TaNbWC3 (space group Fmm2) was studied in BEEF-vdW, where its volume equals 11.0 Å³ per atom.